According to WC, Cu5NiSn2 [Amm2] (-3% biaxial strain parallel to (010)) has a density of states within about 0.2 eV of the Fermi energy of 0.386 states/eV per atom.
According to LDA, Ru [Fm-3m] has a density of states within about 0.2 eV of the Fermi energy of 1.045 states/eV per atom and an average electron speed at the Fermi level of 6.985 10⁵ m/s.
According to SCAN, Cu4S2SeTe [P3m1] has a density of states within about 0.2 eV of the Fermi energy of 0.681 states/eV per atom.
According to rev-vdW-DF2, PbSnCTe [R3m] has a density of states within about 0.2 eV of the Fermi energy of 0.343 states/eV per atom.